Formula; Space group; Method; Volume per atom [Å³/atom]
BaCaAsH; P63mc; DFT-r2SCAN; 28.4